Simulation summary

r²SCAN run on interstitial Si near the interface of Si4O5N2 on Si(001), d = 0.3 Å into a-Si4O5N2 (interface 1), coordination 1 N + 3 Si for charge +2 and 1 O + 2 Si for charge -2 (remark: one site in one model; includes a wider rearrangement of the stack; the defect moves or rebonds away from this site; not converged with the cell's size; the same calculation in HSE06 missed its lab check) finished: U_eff (q = +1) = -1.31 eV